We ran HSE06 on C on Si's site with added H near the interface of nitrided SiO2 on the polar faces of 4H-SiC (Si-face 4H-SiC(0001)/nitrided SiO$_2$ interface 1, 3.2 Å on the 4H-SiC side) (remark: one site in one model; not checked against measurements) and found that its binding energy (positive if bound) relative to a free H atom (charge -1 before and after) is 3.50 eV and its binding energy (positive if bound) relative to a free H atom (Fermi level at the CBM of 4H-SiC) is 3.50 eV.